Simulation summary

According to r2SCAN+rVV10, ZrNaBr4 in P2/m, #10 has a minimum Zr–Br interatomic distance of 2.65 Å and a minimum Na–Br interatomic distance of 2.88 Å.

According to r²SCAN, In2Rh3Sc in Cmmm, #65 has a minimum Rh–In interatomic distance of 2.76 Å and a minimum Sc–Rh interatomic distance of 2.77 Å.

At the r²SCAN level, Sc12Ni6Te in Im-3 shows a minimum Ni–Ni interatomic distance of 2.38 Å, a minimum Sc–Ni interatomic distance of 2.40 Å and a minimum Sc–Te interatomic distance of 3.24 Å.

According to r²SCAN, Zn3TeO6 in C2/c, #15 has a minimum Te–O interatomic distance of 1.91 Å and a minimum Zn–O interatomic distance of 1.92 Å.